compound & symmetry & method & γ [mJ/(mol K²)] \\
\hline
InSb2Te4 & R-3m & PBEsol with the coupling to phonons & 17.36 \\
Cl3 P2 Y4 & P$\bar{3}$m1 & PBEsol with the coupling to phonons & 10.74 \\